Simulation summary

H-covered Si(001)-2×1, reaction Ge2H6(g) + H* → GeH3* + GeH4(g) (exchange with a surface group; the molecule's Ge atom gives one of its own H atoms to the leaving group, and takes the surface's) at a surface Si atom, 2.36 nm² cell by ωB97M-V//r2SCAN+rVV10 (remark: not checked against measurements; a lower path may exist) -> barrier height referenced to the adsorbed state 1.94 eV, saddle-point energy relative to the separated reactants 1.45 eV, reverse barrier from the adsorbed products 1.82 eV, overall activation energy, largest rise from any state to a later one, with desorption included 1.94 eV